DFT-HSE06 gives In$_{15}$RhO$_{24}$ (C2) a theoretical minimum direct band gap of 1.53 eV and a theoretical density of 7.12 g/cm3. DFT-HSE06 predicts that L21 Ru$_2$TaAl has a theoretical minimum direct band gap of 0.92 eV and a theoretical energy gap including spin-orbit interaction of 0.40 eV. DFT-HSE06 gives lanthanum disilicate (La$_2$Si$_2$O$_7$) (P2$_1$/m) a theoretical minimum direct band gap of 6.69 eV. DFT-HSE06 predicts that Ag$_3$TaTe$_4$ (P$\bar{4}$3m) has a theoretical minimum direct band gap of 2.32 eV. DFT-HSE06 gives RbTa$_2$SbO$_8$ (P2/c) a theoretical minimum direct band gap of 4.30 eV. r2SCAN+rVV10 predicts that Ca$_3$GeSe$_2$S$_2$ (Cmc2$_1$) has a theoretical minimum direct band gap of 1.27 eV. DFT-HSE06 predicts that MgAl$_2$SiP$_4$ (I$\bar{4}$2m) has a theoretical minimum direct band gap of 2.18 eV. DFT-HSE06 gives ZnAl2O4 (R3m) a theoretical minimum direct band gap of 5.45 eV, a theoretical density of 4.60 g/cm3 and a ΔE vs. competing phases of 18 meV/atom. Experiment gives ZnAl2O4 (gahnite, spinel, Fd-3m) a density of 4.6083 g/cm³ (299 K, X-ray diffraction).